orthorhombic CdBiO2I in No. 63 was studied in DFT-r2SCAN, where its V/N equals 21.3 Å3/atom.

Within DFT-PBEsol, orthorhombic CuRbSe in No. 62 is found to have an elastic shear modulus of 11 GPa and an elastic modulus of 29 GPa.

Within DFT-r2SCAN, rhombohedral AlGa3CuNi3 in No. 146 is found to have an elastic shear modulus of 69 GPa and an elastic modulus of 182 GPa.

The (20-21) face of hexagonal Al9Ru2Ba in No. 191 was studied in DFT-r2SCAN, where its work function Φ equals 3.85 eV.

Within DFT-r2SCAN, He at an interstitial site in monoclinic WZr2Sc6C8 in No. 12 (remark: in a cell of 17 atoms) is found to have a binding energy of an extra helium atom to the host lattice of -0.52 eV and a partial atomic volume of a single added He atom of 2.5 Å3.

hexagonal FeHfSi in No. 189 was studied in DFT-r2SCAN, where its magnetization M equals 0.00 μB/atom.

monoclinic cesium hydrogen selenide (CsSeH) in No. 11 was studied in DFT-HSE06, where its computed lowest direct bandgap equals 3.66 eV, its computed band gap with SOC equals 3.53 eV, its density equals 3.34 g/cm^3 and its formation energy ΔEcp relative to the most competing phases equals -80 meV per atom.

tetragonal Ba4O7 in No. 139 was studied in DFT-r2SCAN, where its bulk modulus equals 73 GPa.

Within r2SCAN+rVV10, the (100) face of monoclinic SiHSeF in No. 6 (remark: may be polar) is found to have a surface energy of 0.17 J/m².

Within DFT-r2SCAN, the (210) face of cubic AlZnCu in No. 216 is found to have a surface energy of 1.10 J/m².

When AlAs (F-43m) is measured, the band gap is 2.2 eV (0 K). When AlAs (zincblende, F-43m) is measured, the smallest direct gap is 3.14 eV (300 K, transmission). AlAs in P63mc was studied in DFT-HSE06, where its computed lowest direct bandgap equals 2.73 eV and its computed band gap with SOC equals 2.19 eV.

cubic TiHfBa2O6 in No. 225 was studied in r2SCAN+U, where its bulk modulus equals 176 GPa.

orthorhombic Ga2NiLa in No. 63 was studied in DFT-r2SCAN, where its formation enthalpy equals -0.66 eV atom⁻¹.

Within DFT-r2SCAN, cubic ZnCo2Fe in No. 225 is found to have a V/N of 11.4 Å3/atom.

Within DFT-HSE06, orthorhombic CrGaMgO4 in No. 74 is found to have a computed electronic band gap of 4.92 eV.

Within DFT-r2SCAN, monoclinic Ni12La5CsGe12 in No. 13 is found to have a magnetization M of 0.00 μB/atom.